First-principles data

When the gas-phase reaction Sr(OEt)2 → Sr(OEt) + OEt is calculated with a collision-limit estimate on PBE0-D3(BJ) (remark: not checked against measurements), the log10 of an upper bound on the high-pressure rate constant in s⁻¹ (200 °C) is -21.0, the log10 of an upper bound on the high-pressure rate constant in s⁻¹ (300 °C) is -14.1 and the log10 of an upper bound on the high-pressure rate constant in s⁻¹ (400 °C) is -9.3.
We ran a collision-limit estimate on CCSD(T)//PBE0-D3(BJ) on the gas-phase reaction ReBr → Re + Br (remark: not checked against measurements; a ground state's spin is unsure) and found that its log10 of an upper bound on the high-pressure rate constant in s⁻¹ (200 °C) is -11.0, its log10 of an upper bound on the high-pressure rate constant in s⁻¹ (300 °C) is -6.6 and its log10 of an upper bound on the high-pressure rate constant in s⁻¹ (400 °C) is -3.5.
We ran a collision-limit estimate on PBE0-D3(BJ) on the gas-phase reaction AsMe2(SMe) → AsMe2 + SMe (remark: not checked against measurements) and found that its log10 of an upper bound on the high-pressure rate constant in s⁻¹ (200 °C) is -9.8, its log10 of an upper bound on the high-pressure rate constant in s⁻¹ (300 °C) is -4.9 and its log10 of an upper bound on the high-pressure rate constant in s⁻¹ (400 °C) is -1.5.
We ran a collision-limit estimate on r2SCAN-D4//PBE0-D3(BJ) on the gas-phase reaction Fe(tfac)2 → Fe(tfac) + tfac (tfac: trifluoroacetylacetonato) (remark: not checked against measurements; a ground state's spin is unsure) and found that its log10 of an upper bound on the high-pressure rate constant in s⁻¹ (200 °C) is -35.3, its log10 of an upper bound on the high-pressure rate constant in s⁻¹ (300 °C) is -25.5 and its log10 of an upper bound on the high-pressure rate constant in s⁻¹ (400 °C) is -18.6.
We ran a collision-limit estimate on ωB97M(2)//PBE0-D3(BJ) on the gas-phase reaction TaCl(OH)4 → Ta(OH)4 + Cl (remark: not checked against measurements) and found that its log10 of an upper bound on the high-pressure rate constant in s⁻¹ (200 °C) is -30.5, its log10 of an upper bound on the high-pressure rate constant in s⁻¹ (300 °C) is -22.1 and its log10 of an upper bound on the high-pressure rate constant in s⁻¹ (400 °C) is -16.2.
When the gas-phase reaction TiCl3(NHiPr) → TiCl3 + NHiPr is calculated with a collision-limit estimate on PBE0-D3(BJ) (remark: not checked against measurements), the log10 of an upper bound on the high-pressure rate constant in s⁻¹ (200 °C) is -14.8, the log10 of an upper bound on the high-pressure rate constant in s⁻¹ (300 °C) is -8.7 and the log10 of an upper bound on the high-pressure rate constant in s⁻¹ (400 °C) is -4.5.
We ran a collision-limit estimate on PBE0-D3(BJ) on the gas-phase reaction TiF(NMe2)3 → TiF(NMe2)2 + NMe2 (remark: not checked against measurements) and found that its log10 of an upper bound on the high-pressure rate constant in s⁻¹ (200 °C) is -13.9, its log10 of an upper bound on the high-pressure rate constant in s⁻¹ (300 °C) is -7.9 and its log10 of an upper bound on the high-pressure rate constant in s⁻¹ (400 °C) is -3.7.
When the gas-phase reaction SnEt → Sn + Et is calculated with a collision-limit estimate on ωB97M(2)//PBE0-D3(BJ) (remark: not checked against measurements; spin-orbit coupling is treated only roughly), the log10 of an upper bound on the high-pressure rate constant in s⁻¹ (200 °C) is -3.7, the log10 of an upper bound on the high-pressure rate constant in s⁻¹ (300 °C) is -0.3 and the log10 of an upper bound on the high-pressure rate constant in s⁻¹ (400 °C) is 2.1.
When the gas-phase reaction BiCl2(OSiMe3) → BiCl2 + OSiMe3 is calculated with a collision-limit estimate on PBE0-D3(BJ) (remark: not checked against measurements), the log10 of an upper bound on the high-pressure rate constant in s⁻¹ (200 °C) is -14.9, the log10 of an upper bound on the high-pressure rate constant in s⁻¹ (300 °C) is -8.9 and the log10 of an upper bound on the high-pressure rate constant in s⁻¹ (400 °C) is -4.7.
We ran a collision-limit estimate on CCSD(T)//PBE0-D3(BJ) on the gas-phase reaction Co(CF3)(CO)4 → Co(CF3)(CO)3 + CO (remark: not checked against measurements; a ground state's spin is unsure; a large T1 diagnostic) and found that its log10 of an upper bound on the high-pressure rate constant in s⁻¹ (200 °C) is 3.9, its log10 of an upper bound on the high-pressure rate constant in s⁻¹ (300 °C) is 6.5 and its log10 of an upper bound on the high-pressure rate constant in s⁻¹ (400 °C) is 8.4.
When the gas-phase reaction IrBr4 → IrBr3 + Br is calculated with a collision-limit estimate on ωB97M-V//PBE0-D3(BJ) (remark: not checked against measurements; unsure, as CCSD(T) disagrees; a ground state's spin is unsure), the log10 of an upper bound on the high-pressure rate constant in s⁻¹ (200 °C) is -1.2, the log10 of an upper bound on the high-pressure rate constant in s⁻¹ (300 °C) is 1.9 and the log10 of an upper bound on the high-pressure rate constant in s⁻¹ (400 °C) is 4.1.
When the gas-phase reaction SiCl3(NC4H8) → SiCl3 + NC4H8 (NC4H8: pyrrolidino) is calculated with a collision-limit estimate on ωB97M(2)//PBE0-D3(BJ) (remark: not checked against measurements), the log10 of an upper bound on the high-pressure rate constant in s⁻¹ (200 °C) is -26.2, the log10 of an upper bound on the high-pressure rate constant in s⁻¹ (300 °C) is -18.2 and the log10 of an upper bound on the high-pressure rate constant in s⁻¹ (400 °C) is -12.5.
When the gas-phase reaction BCl → B + Cl is calculated with a collision-limit estimate on r2SCAN-D4//PBE0-D3(BJ) (remark: not checked against measurements), the log10 of an upper bound on the high-pressure rate constant in s⁻¹ (200 °C) is -40.8, the log10 of an upper bound on the high-pressure rate constant in s⁻¹ (300 °C) is -30.9 and the log10 of an upper bound on the high-pressure rate constant in s⁻¹ (400 °C) is -24.0.
We ran a collision-limit estimate on PBE0-D3(BJ) on the gas-phase reaction Ba(nacnac)2 → Ba(nacnac) + nacnac (nacnac: N,N'-dimethyl-2,4-pentanediiminato) (remark: not checked against measurements) and found that its log10 of an upper bound on the high-pressure rate constant in s⁻¹ (200 °C) is -18.9, its log10 of an upper bound on the high-pressure rate constant in s⁻¹ (300 °C) is -12.0 and its log10 of an upper bound on the high-pressure rate constant in s⁻¹ (400 °C) is -7.2.
When the gas-phase reaction Ga(NMe2)(OH)2 → Ga(NMe2)(OH) + OH is calculated with a collision-limit estimate on ωB97M-V//PBE0-D3(BJ) (remark: not checked against measurements), the log10 of an upper bound on the high-pressure rate constant in s⁻¹ (200 °C) is -28.9, the log10 of an upper bound on the high-pressure rate constant in s⁻¹ (300 °C) is -20.7 and the log10 of an upper bound on the high-pressure rate constant in s⁻¹ (400 °C) is -15.0.
When the gas-phase reaction Hf(SiMe3)Cl3 → HfCl3 + SiMe3 is calculated with a collision-limit estimate on PBE0-D3(BJ) (remark: not checked against measurements), the log10 of an upper bound on the high-pressure rate constant in s⁻¹ (200 °C) is -8.5, the log10 of an upper bound on the high-pressure rate constant in s⁻¹ (300 °C) is -3.7 and the log10 of an upper bound on the high-pressure rate constant in s⁻¹ (400 °C) is -0.3.
We ran a collision-limit estimate on ωB97M(2)//PBE0-D3(BJ) on the gas-phase reaction Zr(CH2SiMe3)(NMe2)3 → Zr(NMe2)3 + CH2SiMe3 (remark: not checked against measurements) and found that its log10 of an upper bound on the high-pressure rate constant in s⁻¹ (200 °C) is -15.4, its log10 of an upper bound on the high-pressure rate constant in s⁻¹ (300 °C) is -9.1 and its log10 of an upper bound on the high-pressure rate constant in s⁻¹ (400 °C) is -4.7.
When the gas-phase reaction TaBr2 → TaBr + Br is calculated with a collision-limit estimate on PBE0-D3(BJ) (remark: not checked against measurements; a ground state's spin is unsure; spin-orbit coupling is treated only roughly), the log10 of an upper bound on the high-pressure rate constant in s⁻¹ (200 °C) is -35.6, the log10 of an upper bound on the high-pressure rate constant in s⁻¹ (300 °C) is -26.6 and the log10 of an upper bound on the high-pressure rate constant in s⁻¹ (400 °C) is -20.2.
When the gas-phase reaction WBr → W + Br is calculated with a collision-limit estimate on PBE0-D3(BJ) (remark: not checked against measurements; a ground state's spin is unsure), the log10 of an upper bound on the high-pressure rate constant in s⁻¹ (200 °C) is -23.6, the log10 of an upper bound on the high-pressure rate constant in s⁻¹ (300 °C) is -17.0 and the log10 of an upper bound on the high-pressure rate constant in s⁻¹ (400 °C) is -12.4.
When the gas-phase reaction AlBr3(AsH3) → AlBr3 + AsH3 is calculated with a collision-limit estimate on ωB97M(2)//PBE0-D3(BJ) (remark: not checked against measurements), the log10 of an upper bound on the high-pressure rate constant in s⁻¹ (200 °C) is 10.7, the log10 of an upper bound on the high-pressure rate constant in s⁻¹ (300 °C) is 11.9 and the log10 of an upper bound on the high-pressure rate constant in s⁻¹ (400 °C) is 12.7.
When the gas-phase reaction Y(tBu)Cl2 → YCl2 + tBu is calculated with a collision-limit estimate on CCSD(T)//PBE0-D3(BJ) (remark: not checked against measurements), the log10 of an upper bound on the high-pressure rate constant in s⁻¹ (200 °C) is -8.5, the log10 of an upper bound on the high-pressure rate constant in s⁻¹ (300 °C) is -3.6 and the log10 of an upper bound on the high-pressure rate constant in s⁻¹ (400 °C) is -0.2.
When the gas-phase reaction Al(SiH3)3 → Al(SiH3)2 + SiH3 is calculated with a collision-limit estimate on ωB97M-V//PBE0-D3(BJ) (remark: not checked against measurements), the log10 of an upper bound on the high-pressure rate constant in s⁻¹ (200 °C) is -14.1, the log10 of an upper bound on the high-pressure rate constant in s⁻¹ (300 °C) is -8.7 and the log10 of an upper bound on the high-pressure rate constant in s⁻¹ (400 °C) is -4.8.
When the gas-phase reaction Ti(OMe)4(NH3) → Ti(OMe)4 + NH3 is calculated with a collision-limit estimate on PBE0-D3(BJ) (remark: not checked against measurements; at the collision or kT/h limit), the log10 of an upper bound on the high-pressure rate constant in s⁻¹ (300 °C) is 13.1 and the log10 of an upper bound on the high-pressure rate constant in s⁻¹ (400 °C) is 13.1.
When the gas-phase reaction ZnMe(OtBu) → ZnMe + OtBu is calculated with a collision-limit estimate on ωB97M(2)//PBE0-D3(BJ) (remark: not checked against measurements), the log10 of an upper bound on the high-pressure rate constant in s⁻¹ (200 °C) is -24.3, the log10 of an upper bound on the high-pressure rate constant in s⁻¹ (300 °C) is -16.8 and the log10 of an upper bound on the high-pressure rate constant in s⁻¹ (400 °C) is -11.6.